{"formula": "CoCuIn", "sg": "P3m1", "xc": "PBEsol", "remark": "doubtful: it includes the strain energy of another functional's geometry", "formation energy [eV/atom]": 0.2}
{"formula": "NbTa2TiO8", "sg": "Cmmm", "xc": "vdW-DF-cx", "remark": "doubtful: it includes the strain energy of another functional's geometry", "formation energy [eV/atom]": -2.9}
{"formula": "ReMoS4", "sg": "P-6m2", "xc": "LDA", "remark": "doubtful: it includes the strain energy of another functional's geometry", "formation energy [eV/atom]": -0.8}
{"formula": "NbTaO4", "sg": "Pmmm", "xc": "r²SCAN", "formation energy [eV/atom]": -2.8}